Simulation summary

SnSi<sub>7</sub> (space group P-43m, cubic), neutral Sn-on-Si antisite defect (next to 4 Si), 32-atom host supercell; mBJ; calculated max. energy gap near E<sub>F</sub>: 0.788 eV; calculated occupied-unoccupied gap: 0.788 eV